Computed values

Calculations on Ti-site Na (NaTi) in C15 TiCo₂ (1/8 substitution) with DFT (LDA) (remark: doubtful: it includes the strain energy of another functional's geometry) yield an energy of substitution of 2.92 eV.
Calculations on the (010) face of NbWPd₂Si₂ (P2₁/m, monoclinic) (3.7 Å thin film) with TM yield a work function of 4.65 eV.
With HISS, we obtain for the (110) surface of Y5CuGa4 (P4/mmm) (4.9 Å film) a work function of 3.22 eV.
Calculations on a neutral As vacancy (VAs) (next to 3 Al and 1 In) in ordered In₀.₂₅Al₀.₇₅P₀.₅As₀.₅ (P3m1, trigonal) (72-atom supercell, referenced to the pure elements) with MACE-MPA-0 (machine-learned potential) yield a formation energy E_f of 2.97 eV.
In the lab, undoped ZnSnAs2 (I-42d) shows a band gap of 0.7 eV. Calculations on As-site Si (SiAs) in chalcopyrite ZnSnAs₂ (1/16 substitution) with DFT-HSE06 yield a calculated max. energy gap near EF of 0.551 eV and a calculated ε(lowest unoccupied) − ε(highest occupied) of 0.000 eV.
With r²SCAN+D3(BJ), we obtain for TaAsO₅ (P4/n, tetragonal) a mean atomic volume of 12.2 Å³ per atom.
Calculations on the (101) surface of BaRh2B2 (I4/mmm) (11.0 Å film) with rev-vdW-DF2 (remark: doubtful) yield a work function of 4.02 eV.
Calculations on Pt substituting for Ni in Ni3N (P6322) (1 in 18) with DFT (LDA) (remark: doubtful: it includes the strain energy of another functional's geometry) yield an energy of substitution of 1.09 eV.
With DFT-r2SCAN, we obtain for the (100) face of ordered GaP₀.₄Sb₀.₆ (Imm2, orthorhombic) (4.1 Å thin film) an electron affinity (EA) of 3.72 eV.
With r²SCAN+SOC, we obtain for Ga substituting for Si in NiSi (Pmmn) (1 in 16) a DOS within ~0.4 eV of EF of 0.235 states/eV per atom.
Calculations on B substituting for Ge (next to 2 S and 4 Se) in Sn2Ge2SSe7 (Pm) (1 in 4) with rVV10 yield a length of lattice vector a of 6.678 Å, a b-axis length of 3.914 Å, a length of lattice vector c of 11.74 Å and a relative change in volume per atom of 2.651 %.
With DFT-HSE06, we obtain for a film with its surfaces parallel to the (110) planes of ThIrBi (thickness of about 7 Å, with substitution of the outermost Th by Y) (remark: doubtful: this k-mesh is coarse for a metal) a work function of 3.72 eV.
With DFT-r2SCAN, we obtain for the (100) surface of HfTiTa2Ge2 (I4mm) (3.8 Å film) a specific surface energy of 2.32 J m-2.
With DFT-r2SCAN, we obtain for a neutral C interstitial in Sc3Se (P1) (32-atom cell) a DOS within ~0.4 eV of EF of 0.969 states/eV per atom.
With DFT-PBEsol, we obtain for Mo substituting for V in Sr3MgV2O9 (P-3m1) (1 in 6) a total spin magnetic moment of the cell of 0.922 Bohr magnetons and a maximum spin magnetic moment on a single atom of 0.166 Bohr magnetons.
Calculations on the (112̄0) face of GaAlSe₃ (R3c, rhombohedral) (12.9 Å thin film) with DFT-HSE06 (remark: doubtful: the cells may differ in a second way, such as a distortion that only some of them made, so their differences needn't come from the stated change) yield an electron affinity (EA) of 4.87 eV.
Calculations on the (110) face of SnPtO₄ (I4₁md, tetragonal) (11.6 Å thin film) with HISS+SOC yield a calculated band gap of 2.82 eV.
With DFT-r2SCAN, we obtain for the (101̄0) face of Cd₃SSeTe (P6₃mc, hexagonal) (3.8 Å thin film) a VBM depth below vacuum of 5.44 eV.
With DFT-r2SCAN, we obtain for a neutral Si vacancy (VSi) (site 4 of 6) in SnSi₆Ge₇ (Cm, monoclinic) (42-atom supercell, referenced to the pure elements) (remark: doubtful) a formation energy E_f of 2.80 eV.
With DFT-HSE06, we obtain for the (100) surface of GaAlP2 (C2/m) (6.4 Å film) a specific surface energy of 0.68 J m-2.
With DFT-r2SCAN, we obtain for the (112̄0) face of Ca₂SnTe₃ (P3̄m1, trigonal) (4.5 Å thin film) a calculated band gap of 2.44 eV.
Calculations on K₂LiScCl₆ (I4/m, tetragonal) with DFT-PBEsol yield a mean atomic volume of 24.1 Å³ per atom.
Calculations on the (001) face of MgGaAs (C2, monoclinic) (15.0 Å thin film) with r²SCAN+D3(BJ)-ATM (remark: doubtful: the cell's symmetry or starting geometry may have kept it from a lower structure) yield a VBM depth below vacuum of 3.36 eV.
Calculations on the (010) face of SrPtCuAl₅ (Imm2, orthorhombic) (10.9 Å thin film) with DFT-r2SCAN yield a ⟨dNN⟩ of 2.543 Å, a slab thickness between the outermost nuclei of 9.799 Å and a shortest interatomic distance of 2.323 Å.
Calculations on the (100) surface of CaZn2Si2 (I4/mmm) (4.2 Å film) with DFT-HSE06 yield a work function of 3.51 eV.
With MS-B86bl, we obtain for In-site Sn (SnIn) in Sc₂InSe (R3̄m, rhombohedral) (1/7 substitution) (remark: doubtful: it includes the strain energy of another functional's geometry) an energy of substitution of -0.46 eV.
Calculations on the (110) face of Cs₃IrH₆ (Fm3̄m, cubic) (6.3 Å thin film) with DFT-HSE06 yield a VBM depth below vacuum of 3.46 eV.
Calculations on Ba3ZrRu2O9 (P63/mmc) with PBEsol+DMFT yield a max. long-lived d moment (PM state) of 0.994 Bohr magnetons and a highest instantaneous on-site magnetic moment of the d electrons of 1.693 Bohr magnetons.
Calculations on a freestanding sheet of Pt₃PdSe₈ (R3̄m, rhombohedral) (1-layer) with rVV10 yield an energy of cleavage of 0.43 J m-2.
With PET-OMat-S (machine-learned potential), we obtain for Co₂PdSi₂ (P4/mbm, tetragonal) (remark: without LO-TO splitting) an ω_max(Γ) of 412 1/cm.
With r²SCAN+rVV10, we obtain for Mo4Se3Te5 (Pm) a length of lattice vector a of 5.970 Å, a b-axis length of 3.453 Å and a length of lattice vector c of 14.00 Å.
Calculations on the (100) face of Y₄Ga₂O (I4/mmm, tetragonal) (11.2 Å thin film) with HISS+SOC (remark: doubtful: this k-mesh is coarse for a metal) yield a work function of 3.08 eV.